Sc2ZnZr in P4/mmm, No. 123, (110) surface plane, 6.8 Å thin film by DFT (PBEsol) → electronic DOS in a window of about ±0.2 eV centered on the Fermi energy 1.503 states/eV per atom
GaMgRu in Amm2, No. 38, (100) surface plane, 10.5 Å thin film by HSE06 hybrid DFT → electronic DOS in a window of about ±0.2 eV centered on the Fermi energy 0.312 states/eV per atom